* monoclinic In2ZrTe3 (space group C2/m, No. 12): PET-OMat-S (machine-learned potential) lowest zone-center optical phonon frequency (negative if imaginary) 39.22 cm⁻¹
* monoclinic Sr2Ag2Ga (space group C2/c, No. 15): PET-MAD-S 1.6 (machine-learned potential) Hill shear modulus 15.15 GPa, Hill-averaged Young's modulus 40.36 GPa, VRH Poisson's ratio 0.332, longitudinal acoustic velocity (polycrystalline average) 3.241 km/s, polycrystalline shear wave velocity 1.625 km/s, elastic Debye temperature θD 181.6 K
* cubic WRu12 (space group Im-3, No. 204), Mn_Ru defect, on 1 of 24 sublattice sites: DFT (PBEsol) near-Fermi-level density of states (DOS, window half-width ≈ 0.4 eV) 1.105 states/eV per atom, spin polarisation of the electronic states near the Fermi level 0.15 %, total magnetic moment per cell 1.983 Bohr magnetons, largest single-site spin moment (m_max) 2.098 Bohr magnetons
* cubic ZrNiCuAl(110) surface (space group F-43m, No. 216), film thickness 6.5 Å: r²SCAN+rVV10 near-Fermi-level density of states (DOS, window half-width ≈ 0.2 eV) 0.631 states/eV per atom